DFT results

RbLi2Ga2(BO3)3 (P2/c) | r2SCAN (remark: without LO-TO splitting) | highest Γ-point phonon frequency: 1404 1/cm
NaCu(SO4)F (#15) | r2SCAN | net magnetic moment μ: 0.0 μB per atom
La2WO6 (#19), T/K = 600 | r2SCAN | a-axis lattice thermal conductivity: 1.5 W/mK | b-axis lattice thermal conductivity: 1.5 W/mK | phonon thermal conductivity parallel to c: 1.5 W/mK
Ba2Bi2O5 (P21/c) | r2SCAN | mean vibrational wavenumber of the Ba sublattice: 97 1/cm | mean vibrational wavenumber of the Bi sublattice: 112 1/cm | mean vibrational wavenumber of the O sublattice: 322 1/cm